{"compound": "orthorhombic MgSiN2", "space_group": "Pna21", "system": "(010) surface, 9.7 Å film", "method": "HSE06@PBE", "electron affinity (EA) [eV]": 2.13}
{"compound": "MgO2Zn", "space_group": "No. 115", "system": "neutral O vacancy, 32-atom simulation cell, with respect to the elemental phases", "method": "r2SCAN+D4", "remark": "doubtful: it includes the strain energy of another functional's geometry", "ΔEf [eV]": 5.26}
{"compound": "3R-niobium(IV) sulfide", "space_group": "No. 160", "method": "PBE+D3(BJ)", "unit-cell parameter a [Å]": 3.300, "unit-cell parameter c [Å]": 17.65, "ρ_calc [g/cm3]": 4.699, "⟨dNN⟩ [Å]": 2.464, "mean layer spacing [Å]": 5.885, "expt.": "a = 3.33, c = 17.91 Å (rhombohedral), density 4.4 g/cm³ (rhombohedral, 298 K)"}
{"compound": "Al2CS", "space_group": "No. 166", "method": "WC", "DOS within ~0.4 eV of EF [states/eV per atom]": 0.050}
{"compound": "Hf2Pd", "space_group": "No. 139", "system": "(110) face, 6.9 Å thick", "method": "PBE", "workfunction [eV]": 3.88}
{"compound": "hcp cobalt metal", "space_group": "No. 194", "system": "at a (0001) biaxial strain of -1.2%", "method": "SCAN", "DOS within ~0.4 eV of EF [states/eV per atom]": 0.803, "spin polarization ratio near the Fermi energy [%]": -69.22, "highest spin moment of any atom [Bohr magnetons]": 1.738, "expt.": "unstrained Co (P63/mmc): ordered moment 1.72 μB (for Co, 0 K, neutron diffraction)"}
{"compound": "ilmenite magnesium titanium trioxide", "method": "HSEsol", "computed largest energy gap near the Fermi level [eV]": 5.205, "computed energy gap between occupied and unoccupied states [eV]": 5.205, "expt.": "band gap 3.7 eV (298 K)"}
{"compound": "In2SeS", "space_group": "R3m", "method": "MACE-MPA-0+D3(BJ) (machine-learned potential)", "volume per atom [Å3/atom]": 28.7}
{"compound": "WMoS2Te2", "space_group": "Cm", "system": "sheet, 2 layers", "method": "LDA", "direction-averaged hole mass mh (harmonic mean) [m₀]": 3.159}
{"compound": "Ge3Si", "space_group": "No. 156", "system": "(11-20) face, 9.9 Å layer with hydrogen surface passivation", "method": "PBEsol", "electron affinity (EA) [eV]": 3.43}
{"compound": "Se (elemental selenium)", "space_group": "No. 152", "system": "neutral H interstitial, (0001) biaxial strain ε = -1%, 27-atom cell, relative to the pure elements", "method": "r²SCAN", "remark": "doubtful: it includes the strain energy of another functional's geometry", "ΔEf [eV]": 1.00}
{"compound": "ClHfIP2Zr", "system": "two-dimensional structure", "method": "MACE-MPA-0+D3(BJ) (machine-learned potential)", "E_f [eV atom⁻¹]": -0.96}
{"compound": "Pt2Se6Zr", "space_group": "No. 164", "system": "substitutional P impurity at the Se site (site 2 of 3), 1 in every 24 substituted", "method": "rev-vdW-DF2", "DOS within ~0.4 eV of EF [states/eV per atom]": 0.233}
{"compound": "C3Mo2W", "space_group": "No. 187", "method": "PET-OMat-S (machine-learned potential)", "Hill shear modulus [GPa]": 240.1, "VRH-averaged elastic modulus E [GPa]": 588.0, "elastic stiffness constant C11 [GPa]": 642.6, "elastic stiffness constant C12 [GPa]": 193.4, "elastic stiffness constant C13 [GPa]": 169.6, "elastic stiffness constant C33 [GPa]": 874.8}
{"compound": "AlInO3", "space_group": "No. 12", "system": "(001) face, 17.6 Å thick", "method": "PBE", "electron affinity (EA) [eV]": 5.32}
{"compound": "Co3Ni3Pt2", "space_group": "No. 47", "system": "substitutional Mn impurity at the Co site (next to 2 Co, 6 Ni and 4 Pt), 1 in every 12 substituted", "method": "PBEsol", "unit-cell parameter a [Å]": 3.597, "lattice parameter b [Å]": 3.643, "unit-cell parameter c [Å]": 7.195, "average distance from the impurity site to the 12 nearest atoms [Å]": 2.579, "relative variation of the volume per atom [%]": 0.563}
{"compound": "BN", "space_group": "F-43m", "system": "(110) surface, 12.8 Å film", "method": "PBEsol", "electron affinity (EA) [eV]": 4.28, "expt.": "BN (cubic, F-43m): electron affinity -0.3 eV"}
{"compound": "TiMo3Te8", "space_group": "Pm", "system": "sheet, 1 layer", "method": "r2SCAN+rVV10", "remark": "doubtful", "workfunction [eV]": 5.05}
{"compound": "SrHBr (strontium hydride bromide)", "space_group": "No. 129", "system": "(100) face, 10.5 Å thick", "method": "PBE+D3", "computed band-gap energy [eV]": 3.74}
{"compound": "Si4Ti3V", "space_group": "No. 47", "system": "substitutional Mn impurity at the Ti site (site 2 of 3), 16.7% Mn doping", "method": "optB88-vdW", "DOS within ~0.4 eV of EF [states/eV per atom]": 0.689, "spin polarization ratio near the Fermi energy [%]": 5.11, "highest spin moment of any atom [Bohr magnetons]": 1.802}
{"compound": "CdHgSeTe", "space_group": "No. 156", "method": "PET-MAD-S 1.6 (machine-learned potential)", "K0 [GPa]": 42}
{"compound": "AgCl6CsKSc", "space_group": "No. 216", "system": "substitutional Hg impurity at the Ag site, 1 in every 4 substituted", "method": "r²SCAN", "unit-cell parameter a [Å]": 10.47, "average distance from the impurity site to the 6 nearest atoms [Å]": 2.790, "relative variation of the volume per atom [%]": 2.441}
{"compound": "Hf3Ge2", "space_group": "P4/mbm", "method": "PET-OMat-S (machine-learned potential)", "volume per atom [Å3/atom]": 19.0}
{"compound": "AlGeSr", "space_group": "No. 187", "system": "(11-20) face, 6.4 Å thick", "method": "PBEsol+SOC", "remark": "doubtful", "workfunction [eV]": 3.55}